{"formula": "the reaction Al(MeCp)I2* → Al(MeCp)I* + I* on Al/Sc-terminated Al3Sc(111)", "xc": "r²SCAN+rVV10//rev-vdW-DF2", "remark": "this method puts whole depositions too far uphill; an adsorbate has partly split", "reaction energy for separately adsorbed reactants and products [eV]": -0.16}
{"formula": "conversion of adsorbed CHNC and adsorbed oxygen into adsorbed CNC and adsorbed OH on Co(0001)", "xc": "RPBE//rev-vdW-DF2", "remark": "not checked against measurements", "reaction energy for separately adsorbed reactants and products [eV]": 0.38}
{"formula": "the reaction CHCHCHC* → CCHCHC* + H* on Ir(111)", "xc": "RPBE//rev-vdW-DF2", "remark": "not checked against measurements", "reaction energy for separately adsorbed reactants and products [eV]": -0.22}
{"formula": "H atom transfer from adsorbed SiH₂ to the Si-terminated NbSi₂(101̄2) surface, leaving SiH*", "xc": "RPBE//rev-vdW-DF2", "remark": "not checked against measurements", "reaction energy for separately adsorbed reactants and products [eV]": -0.31}